Calculated properties

1. GeSi7 [Pmm2], at a pressure of 3 GPa: rSCAN computed smallest direct gap 0.817 eV
2. Bi2SSeTe [R3m]: HSE06+D3(BJ) computed smallest direct gap 0.537 eV